Computed values

We ran r2SCAN on an O atom (bonded to 2 In and 1 Ga; 2.79 Å from the defect) at an O vacancy (charge 0; the missing O was bonded to 1 In, 1 Ga and 1 Zn; nearest metals Ga at 1.7 Å, Zn at 1.8 Å, In at 2.4 Å, Zn at 3.2 Å and In at 3.4 Å) in InGaZnO₄ (amorphous) (remark: not checked against measurements; a learned potential made the glass; with the core hole its sign may differ) and found that its initial-state O 1s binding-energy shift (relative to its element's mean in the defect-free film) is 0.12 eV and its initial-state O 1s binding-energy shift (relative to the same atom without the defect) is 0.27 eV.

We ran r2SCAN on an O atom (bonded to 1 In and 2 Ga; 2.75 Å from the defect) at an O vacancy holding one H (charge +1; as H on metal; the missing O was bonded to 3 In and 1 Ga; nearest metals Ga at 1.8 Å, In at 2.3 Å, In at 2.4 Å, Ga at 3.2 Å and In at 3.3 Å) in amorphous ternary oxide containing indium and gallium in a mole ratio of 1 to 1 (remark: not checked against measurements; a learned potential made the glass; without the cell's charged background, about 0.2 eV higher per unit of positive charge; with the core hole its sign may differ) and found that its initial-state O 1s binding-energy shift (relative to its element's mean in the defect-free film) is -0.25 eV and its initial-state O 1s binding-energy shift (relative to the same atom without the defect) is -0.23 eV.

When an O atom (bonded to 2 Ga and 1 Zn; 3.24 Å from the defect) at an O vacancy (charge +2; the missing O was bonded to 2 Ga and 1 Zn; nearest metals Zn at 2.7 Å, Ga at 2.7 Å, Ga at 3.1 Å, Zn at 3.7 Å and Ga at 3.8 Å) in amorphous ternary oxide containing gallium and zinc in a mole ratio of 1 to 1 is calculated with r2SCAN (remark: not checked against measurements; a learned potential made the glass; without the cell's charged background, about 0.2 eV higher per unit of positive charge; with the core hole its sign may differ), the initial-state O 1s binding-energy shift (relative to its element's mean in the defect-free film) is 0.40 eV and the initial-state O 1s binding-energy shift (relative to the same atom without the defect) is 0.06 eV.

We ran r2SCAN on an O atom (bonded to 2 Ga and 1 Zn; 2.49 Å from the defect) at an O vacancy holding two H (charge 0; as two H on metals; the missing O was bonded to 2 In, 1 Ga and 1 Zn; nearest metals Zn at 1.9 Å, Ga at 2.1 Å, In at 2.5 Å, In at 3.1 Å and In at 3.6 Å) in amorphous mixed oxide of indium, gallium and zinc in the atomic proportions 3:2:1 (remark: not checked against measurements; a learned potential made the glass; with the core hole its sign may differ) and found that its initial-state O 1s binding-energy shift (relative to its element's mean in the defect-free film) is -0.04 eV and its initial-state O 1s binding-energy shift (relative to the same atom without the defect) is -0.19 eV.

When an O atom (of a hydroxyl; neighbours Zn at 2.02 Å (which has 4 O), In at 2.24 Å (5 O); H at 0.985 Å; 0.98 Å from the defect) at interstitial H (charge -1; as a hydroxyl; nearest metals Zn at 2.4 Å, Zn at 2.4 Å, Zn at 2.6 Å, In at 2.6 Å and In at 2.7 Å) in amorphous mixed oxide of indium, gallium and zinc in the atomic proportions 3:1:2 is calculated with r2SCAN (remark: not checked against measurements; a learned potential made the glass; it may ionize in a larger cell; metals trap two of the electrons, and in HSE06 such forms are almost never as stable as charge +1; without the cell's charged background, about 0.2 eV higher per unit of positive charge; with the core hole its sign may differ), the initial-state O 1s binding-energy shift (relative to its element's mean in the defect-free film) is 0.48 eV and the initial-state O 1s binding-energy shift (relative to the same atom without the defect) is 0.59 eV.

We ran r2SCAN on interstitial H (charge -1) in amorphous ternary oxide containing indium and gallium in a mole ratio of 3 to 1 (remark: not checked against measurements; a learned potential made the glass; without the cell's charged background, about 0.2 eV higher per unit of positive charge; with the core hole its sign may differ; some sites aren't minima in HSE06; some sites include a lasting rearrangement of the glass; most sites probably have a lower form) and found that its initial-state O 1s binding-energy shift (averaged over the O within 4 Å of the defect, relative to the same atoms without it, mean over 16 sites) is -0.11 eV, its initial-state O 1s binding-energy shift (averaged over the O within 4 Å of the defect, relative to the same atoms without it, lowest of 16 sites) is -0.23 eV and its initial-state O 1s binding-energy shift (averaged over the O within 4 Å of the defect, relative to the same atoms without it, highest of 16 sites) is 0.07 eV.

We ran r2SCAN on an O atom (bonded to 3 In and 1 Ga; 3.96 Å from the defect) at interstitial H (charge +1; as a hydroxyl; nearest metals Zn at 2.4 Å, In at 2.6 Å, Ga at 2.6 Å, In at 2.7 Å and In at 2.8 Å) in amorphous mixed oxide of indium, gallium and zinc in the atomic proportions 10:1:1 (remark: not checked against measurements; a learned potential made the glass; without the cell's charged background, about 0.2 eV higher per unit of positive charge; with the core hole its sign may differ) and found that its initial-state O 1s binding-energy shift (relative to its element's mean in the defect-free film) is 0.31 eV and its initial-state O 1s binding-energy shift (relative to the same atom without the defect) is 0.24 eV.

We ran r2SCAN on an O atom (bonded to 3 Ga; 3.03 Å from the defect) at interstitial H (charge +1; as a hydroxyl; nearest metals Ga at 2.4 Å, Ga at 2.5 Å, Ga at 2.5 Å, Ga at 2.7 Å and Ga at 2.8 Å) in amorphous Ga2O3 (remark: not checked against measurements; a learned potential made the glass; without the cell's charged background, about 0.2 eV higher per unit of positive charge; with the core hole its sign may differ) and found that its initial-state O 1s binding-energy shift (relative to its element's mean in the defect-free film) is 0.29 eV and its initial-state O 1s binding-energy shift (relative to the same atom without the defect) is -0.31 eV.

When an O atom (bonded to 2 In and 1 Ga; to 2 In, 1 Ga and 1 Zn without the defect; 3.39 Å from the defect) at an O vacancy holding one H (charge +1; as H on metal; the missing O was bonded to 3 In and 1 Ga; nearest metals In at 2.2 Å, In at 2.3 Å, Zn at 2.8 Å, In at 2.8 Å and Ga at 3.3 Å) in amorphous mixed oxide of indium, gallium and zinc in the atomic proportions 4:1:1 is calculated with r2SCAN (remark: not checked against measurements; a learned potential made the glass; without the cell's charged background, about 0.2 eV higher per unit of positive charge; with the core hole its sign may differ), the initial-state O 1s binding-energy shift (relative to its element's mean in the defect-free film) is -0.22 eV and the initial-state O 1s binding-energy shift (relative to the same atom without the defect) is -0.58 eV.

We ran r2SCAN on an O atom (bonded to 2 Ga and 2 Zn; 2.81 Å from the defect) at an O vacancy holding one H (charge -1; as H on metal; the missing O was bonded to 2 Ga and 2 Zn; nearest metals Ga at 1.8 Å, Zn at 2.6 Å, Zn at 2.8 Å, Zn at 3.3 Å and Zn at 3.4 Å) in amorphous ternary oxide containing gallium and zinc in a mole ratio of 1 to 2 (remark: not checked against measurements; a learned potential made the glass; metals trap two of the electrons, and in HSE06 such forms are almost never as stable as charge +1; includes a lasting rearrangement of the glass; without the cell's charged background, about 0.2 eV higher per unit of positive charge; with the core hole its sign may differ) and found that its initial-state O 1s binding-energy shift (relative to its element's mean in the defect-free film) is 0.44 eV and its initial-state O 1s binding-energy shift (relative to the same atom without the defect) is -0.21 eV.

When an O atom (bonded to 1 In and 2 Ga; 2.80 Å from the defect) at interstitial H (charge -1; as a hydroxyl; nearest metals Ga at 2.4 Å, Ga at 2.6 Å, Zn at 2.6 Å, In at 2.7 Å and In at 2.8 Å) in amorphous mixed oxide of indium, gallium and zinc in the atomic proportions 5:1:3 is calculated with r2SCAN (remark: not checked against measurements; a learned potential made the glass; it may ionize in a larger cell; metals trap two of the electrons, and in HSE06 such forms are almost never as stable as charge +1; includes a lasting rearrangement of the glass; without the cell's charged background, about 0.2 eV higher per unit of positive charge; with the core hole its sign may differ), the initial-state O 1s binding-energy shift (relative to its element's mean in the defect-free film) is 0.07 eV and the initial-state O 1s binding-energy shift (relative to the same atom without the defect) is 0.03 eV.

We ran r2SCAN on an O atom (neighbours Zn at 2.00 Å (which has 4 O), In at 2.10 Å (5 O), In at 2.11 Å (6 O), Zn at 2.13 Å (4 O); 2.59 Å from the defect) at an O vacancy (charge 0; the missing O was bonded to 2 In and 2 Zn; nearest metals In at 1.4 Å, Zn at 2.2 Å, Zn at 2.6 Å, Zn at 2.6 Å and In at 2.7 Å) in amorphous mixed oxide of indium, gallium and zinc in the atomic proportions 5:1:6 (remark: not checked against measurements; a learned potential made the glass; with the core hole its sign may differ) and found that its initial-state O 1s binding-energy shift (relative to its element's mean in the defect-free film) is 0.36 eV and its initial-state O 1s binding-energy shift (relative to the same atom without the defect) is 0.32 eV.